Simulation summary

We ran DFT (PBE) on Si<sub>2</sub>SnC (P31m) and found that its m<sub>h</sub>* (harmonic average over directions) is 0.259 m_e.
We ran DFT (PBEsol) on beta-quartz GeO<sub>2</sub> (remark: doubtful) and found that its m<sub>h</sub>* (harmonic average over directions) is 3.479 m_e.
When InGaAlP<sub>3</sub> (Cm) is calculated with DFT (PBE), the m<sub>h</sub>* (harmonic average over directions) is 0.238 m_e, the Hill shear modulus is 42.03 GPa, the Hill-averaged Young's modulus is 105.7 GPa, the Hill-averaged Poisson ratio is 0.257 and the Vickers hardness H<sub>V</sub> from an empirical formula is 6.347 GPa.
We ran AM05 on BaSr<sub>2</sub>Sn<sub>3</sub>O<sub>9</sub> (P-3m1) (remark: doubtful) and found that its m<sub>h</sub>* (harmonic average over directions) is 0.994 m_e.
When BPC2 (P2221) is calculated with GLLB-SC, the m<sub>h</sub>* (harmonic average over directions) is 0.328 m_e.
We ran rev-vdW-DF2 on a sheet of SnSSe (C2/m) (2 layers) (remark: doubtful) and found that its m<sub>h</sub>* (harmonic average over directions) is 0.400 m_e.
When an atomically thin sheet of SiSSe (P3m1) (1 layer) is calculated with r2SCAN+rVV10 (remark: doubtful), the m<sub>h</sub>* (harmonic average over directions) is 0.401 m_e.
We ran DFT (PBE) on Na<sub>2</sub>CuW<sub>2</sub>O<sub>8</sub> (P-1) and found that its m<sub>h</sub>* (harmonic average over directions) is 1.506 m_e.
When Mo<sub>2</sub>WO<sub>9</sub> (Cmmm) is calculated with r2SCAN+rVV10 (remark: doubtful: the gap is so narrow that the bands may be inverted), the m<sub>h</sub>* (harmonic average over directions) is 1.831 m_e.
When Mg<sub>6</sub>S<sub>4</sub>TeSe (P3) is calculated with DFT (PBE) (remark: doubtful), the m<sub>h</sub>* (harmonic average over directions) is 0.734 m_e.
When Mg<sub>8</sub>As<sub>4</sub>Br<sub>3</sub>Cl (R-3m) is calculated with DFT (PBE) (remark: doubtful), the m<sub>h</sub>* (harmonic average over directions) is 0.257 m_e.
We ran PBE+D3(BJ) on As<sub>2</sub>S<sub>3</sub> (P-1) and found that its m<sub>h</sub>* (harmonic average over directions) is 1.201 m_e.
We ran DFT (r2SCAN) on Pb<sub>4</sub>SnS<sub>2</sub>Te<sub>3</sub> (R-3m) (remark: doubtful) and found that its m<sub>h</sub>* (harmonic average over directions) is 0.116 m_e.
We ran DFT (r2SCAN) on Al4P3As (R3m) and found that its m<sub>h</sub>* (harmonic average over directions) is 0.359 m_e.
When Al<sub>3</sub>GaPN<sub>3</sub> (P6<sub>3</sub>mc) is calculated with DFT (PBEsol), the m<sub>h</sub>* (harmonic average over directions) is 0.552 m_e.
When CoNiTi2O6 (R3) is calculated with r2SCAN+rVV10 (remark: not the ground state; doubtful), the m<sub>h</sub>* (harmonic average over directions) is 7.406 m_e.
When KH<sub>2</sub>P (P2<sub>1</sub>/m) is calculated with DFT (PBE), the m<sub>h</sub>* (harmonic average over directions) is 0.735 m_e, the Hill shear modulus is 3.90 GPa, the Hill-averaged Young's modulus is 10.44 GPa, the highest Γ-point phonon frequency of the simulation cell is 2275 1/cm, the Hill-averaged Poisson ratio is 0.339 and the longitudinal sound speed in the polycrystalline material is 3.358 km/s.
We ran DFT (PBE) on HfGeSi<sub>4</sub>N<sub>8</sub> (Pm) and found that its m<sub>h</sub>* (harmonic average over directions) is 1.235 m_e.
We ran DFT-LDA on Na5LiCl4Br2 (C2) (remark: doubtful) and found that its m<sub>h</sub>* (harmonic average over directions) is 1.492 m_e.
When Mg<sub>2</sub>PBr (P-6m2) is calculated with DFT (PBEsol), the m<sub>h</sub>* (harmonic average over directions) is 0.581 m_e and the highest Γ-point phonon frequency of the simulation cell is 310.5 1/cm.
When NaBiS<sub>2</sub> (I4<sub>1</sub>/amd) is calculated with DFT (r2SCAN), the m<sub>h</sub>* (harmonic average over directions) is 0.146 m_e.
We ran PBE+D3 on BeZnGe2As2P2 (C2) and found that its m<sub>h</sub>* (harmonic average over directions) is 0.176 m_e and its E<sub>mix</sub> (ref. ZnGeAsP and BeGeAsP, both I212121) is 12.41 meV/atom.
When In<sub>2</sub>Ga<sub>3</sub>N<sub>5</sub> (C2) is calculated with DFT (r2SCAN), the m<sub>h</sub>* (harmonic average over directions) is 0.274 m_e.
When InGa<sub>5</sub>Al<sub>2</sub>P<sub>8</sub> (I-4) is calculated with DFT (PBE), the m<sub>h</sub>* (harmonic average over directions) is 0.233 m_e and the E<sub>mix</sub> (ref. In<sub>3</sub>AlP<sub>4</sub> and Ga<sub>3</sub>AlP<sub>4</sub>, both I-42m) is 7.480 meV/atom.